First-principles data

formula; symmetry; theory; remark; piezoelectric strain coefficient (d14) [pC/N]
Ba4TiP4; P-43n; r²SCAN+rVV10 and r²SCAN; signs depend on the cell's orientation; 7.5